crystal & symmetry & functional & calculated VBM–CBM gap [eV] \\
\hline
monoclinic Ta$_2$Nb$_9$ & C2/m & hybrid DFT (HSE06) & 0.00 \\
orthorhombic BaAu$_2$SiSe$_4$ & I222 & r2SCAN+rVV10 & 1.17 \\